DFT results

- SrPdAg4 in No. 187, -3% (10-10) biaxial strain: r2SCAN lowest optical phonon frequency at Γ (imaginary shown as negative) 53.00 cm⁻¹
- cadmium telluride in No. 156: PBEsol lowest optical phonon frequency at Γ (imaginary shown as negative) 12.14 cm⁻¹
- HfV3N4 in Pmm2: MACE-MPA-0 (machine-learned potential) lowest optical phonon frequency at Γ (imaginary shown as negative) 37.55 cm⁻¹
- Ru5Ni in No. 187, +1.2% [1-100] uniaxial strain: PBEsol lowest optical phonon frequency at Γ (imaginary shown as negative) 83.18 cm⁻¹
- HfRuVSi2 in No. 119: MACE-MPA-0 (machine-learned potential) lowest optical phonon frequency at Γ (imaginary shown as negative) 58.18 cm⁻¹
- Hf2V3Ni in No. 166: PBEsol lowest optical phonon frequency at Γ (imaginary shown as negative) 124.5 cm⁻¹
- Y2Ni2Ga in No. 71, +0.75% (001) biaxial strain: r2SCAN lowest optical phonon frequency at Γ (imaginary shown as negative) 125.8 cm⁻¹
- In3Ga in No. 221: LDA lowest optical phonon frequency at Γ (imaginary shown as negative) 50.46 cm⁻¹
- zirconium ditelluride in No. 227: PBEsol lowest optical phonon frequency at Γ (imaginary shown as negative) 59.08 cm⁻¹
- ClF in P21/c, at 1.5 GPa: r2SCAN+D3(BJ) lowest optical phonon frequency at Γ (imaginary shown as negative) 68.29 cm⁻¹
- tantalum diselenide in No. 166, +3% (0001) biaxial strain: rVV10 lowest optical phonon frequency at Γ (imaginary shown as negative) 127.9 cm⁻¹
- WMo2 in No. 2, -1.5% (010) biaxial strain: EAM (force field) lowest optical phonon frequency at Γ (imaginary shown as negative) 120.7 cm⁻¹
- Na2RbPS4 in No. 121: PBEsol lowest optical phonon frequency at Γ (imaginary shown as negative) 55.79 cm⁻¹, direction-averaged optical dielectric constant 3.694, n_∞ (orientational average) 1.922, optical anisotropy Δn (n_e − n_o) 0.013
- yttrium monocarbide in No. 63: MACE-MPA-0 (machine-learned potential) lowest optical phonon frequency at Γ (imaginary shown as negative) 98.92 cm⁻¹
- Si5C3Ge2 in No. 119, (001) plane strained biaxially by +1.6%, remaining dimensions unchanged: PET-OMAD-S (machine-learned potential) lowest optical phonon frequency at Γ (imaginary shown as negative) 57.40 cm⁻¹
- MnTlSn in No. 107: MACE-MPA-0 (machine-learned potential) lowest optical phonon frequency at Γ (imaginary shown as negative) 40.96 cm⁻¹
- RbNaZn2Bi2 in P-3m1: PET-OMat-S (machine-learned potential) lowest optical phonon frequency at Γ (imaginary shown as negative) 30.23 cm⁻¹
- V2PdSi2 in No. 71, using the Ti2PdSi2 cell parameters: HSE03 lowest optical phonon frequency at Γ (imaginary shown as negative) 99.84 cm⁻¹
- Ba2LaRuO6 in No. 2: HSE06 (remark: not the ground state) lowest optical phonon frequency at Γ (imaginary shown as negative) 43.32 cm⁻¹
- Ca4Mn4Sn3Ge in No. 107: MACE-MPA-0 (machine-learned potential) (remark: not the ground state) lowest optical phonon frequency at Γ (imaginary shown as negative) 57.25 cm⁻¹
- Na2MoO2Se2 in No. 15: PBEsol lowest optical phonon frequency at Γ (imaginary shown as negative) 25.22 cm⁻¹, direction-averaged optical dielectric constant 4.809, n_∞ (orientational average) 2.193
- Si3C in No. 164, +1% [11-20] uniaxial strain: HSE12s lowest optical phonon frequency at Γ (imaginary shown as negative) 92.77 cm⁻¹
- SrInN in P4/nmm: HSE12s lowest optical phonon frequency at Γ (imaginary shown as negative) 84.00 cm⁻¹
- Hf2Co in I4/mcm: PBEsol lowest optical phonon frequency at Γ (imaginary shown as negative) 72.29 cm⁻¹